First-principles data

Q: What does PET-MAD-S 1.6 (machine-learned potential) give for Mg4ZnHg3F8 (space group R-3m) (remark: doubtful: the cell and its end members may not have kept one structure)?
A: The enthalpy of mixing ΔH_mix from the R-3m end members MgHgF2 and MgZnF2 is 2.519 meV/atom.